DFT results

We ran DFT (r2SCAN) on NbN (space group I41md) and found that its maximum thickness-shear-mode (TSM) coupling coefficient k² is 1.5 %, its largest effective e<sub>31</sub> of a substrate-clamped film is 1.07 C/m² and its maximum piezoelectric energy-harvesting figure of merit (FOM) is 5.9 GPa.
We ran r²SCAN+U on spinel cobalt(II) chromite (space group #227) (600 K) and found that its frequency at which the normalised accumulated lattice thermal conductivity reaches 50% is 94 cm-1 and its frequency at which the normalised accumulated lattice thermal conductivity reaches 90% is 248 cm-1.
We ran r²SCAN+rVV10 on In<sub>2</sub>AlAsSe<sub>3</sub> (space group #8) (remark: without LO-TO splitting) and found that its highest optical phonon frequency at Γ is 417 cm-1.
When conduction-band electrons in AlSiTe<sub>3</sub> (space group #162) is calculated with r²SCAN + SOC, the peak thermoelectric power factor per relaxation time at 300 K is 13 ×10¹⁰ W/(m K² s), the peak thermoelectric power factor per relaxation time at 600 K is 39 ×10¹⁰ W/(m K² s) and the peak thermoelectric power factor per relaxation time at 900 K is 63 ×10¹⁰ W/(m K² s).
We ran DFT (r2SCAN) on Nb<sub>7</sub>Co<sub>6</sub> mu phase and found that its wavenumber shift per unit pressure of the highest-lying mode is 2.3 cm-1/GPa, its Grueneisen coefficient of the highest-lying vibrational mode is 1.23 and its modulus of volume elasticity is 171 GPa.
We ran HSE06 + SOC on conduction-band electrons in distrontium titanate (space group #14) and found that its thermoelectric power (TEP) at 600 K with doping of 1e+18 per cubic centimetre is -548 μV/K, its thermoelectric power (TEP) at 600 K with doping of 1e+19 per cubic centimetre is -351 μV/K, its thermoelectric power (TEP) at 600 K with doping of 1e+20 per cubic centimetre is -166 μV/K and its thermoelectric power (TEP) at 600 K with doping of 1e+21 per cubic centimetre is -72 μV/K.
When BiNiTeO6 (space group P-31c) is calculated with r²SCAN+U (remark: In frozen waves, with the same functional and other k-points, the mode nearest to the one at 249i cm⁻¹ lies at 207i, so that frequency is doubtful; In frozen waves, with the same functional and other k-points, the mode nearest to the one at 53 cm⁻¹ lies at 64, so that frequency is doubtful), the percentage change in lattice constant a for a volume change of 1% is 0.19 and the linear strain along c (%) per 1% increase in volume is 0.62.
We ran DFT (r2SCAN) on Ba2PtH6 (space group Cmce) and found that its rms displacement u<sub>rms</sub> of Ba along [100] at T = 298 K is 0.108 Å, its √⟨u_b²⟩ of Ba at 298 K is 0.104 Å, its u<sub>rms</sub>,∥c(Ba, 298 K) is 0.104 Å, its rms displacement u<sub>rms</sub> of Pt along [100] at T = 298 K is 0.113 Å, its √⟨u_b²⟩ of Pt at 298 K is 0.116 Å and its u<sub>rms</sub>,∥c(Pt, 298 K) is 0.116 Å.
When Ca2TiO4 (space group Pnma) is calculated with DFT (r2SCAN), the Ca RMS displacement per axis at 0 K is 0.048 Å, the Ti RMS displacement per axis at 0 K is 0.040 Å and the O RMS displacement per axis at 0 K is 0.058 Å.
When YCuSc4S8 (space group R3m) is calculated with DFT (r2SCAN), the maximum longitudinal piezoelectric modulus e is 0.10 C/m², the longitudinal piezoelectric d constant maximised over direction is 1.8 pC/N, the largest piezoelectric shear constant d is 4.1 pC/N, the hydrostatic charge coefficient d<sub>h</sub> (absolute value) is 0.0 pC/N, the maximum longitudinal piezoelectric voltage coefficient is 13.7 mV m/N and the (k_t²)_max is 0.1 %.
When holes in orthorhombic Pt<sub>3</sub>Si is calculated with r²SCAN + SOC (remark: The undoped crystal's own electrons and holes change the coefficient by 10 μV/K or more up to 10²¹ per cm³ at 300 K, up to 10²¹ at 600 K and up to 10²¹ at 900 K, and the second set's often at heavier doping and lower temperature too. Those values hang on the overlap, and on giving electrons and holes the same relaxation time), the peak thermoelectric power factor per relaxation time at 300 K is 3.1 ×10¹⁰ W/(m K² s), the peak thermoelectric power factor per relaxation time at 600 K is 5.5 ×10¹⁰ W/(m K² s) and the peak thermoelectric power factor per relaxation time at 900 K is 4.2 ×10¹⁰ W/(m K² s).
We ran DFT (r2SCAN) on full-Heusler Fe<sub>2</sub>TaAl (space group #225) (300 K) and found that its phonon frequency below which 50% of the heat is carried for a grain size of 100 nm is 125 cm-1 and its phonon frequency below which 90% of the heat is carried for a grain size of 100 nm is 277 cm-1.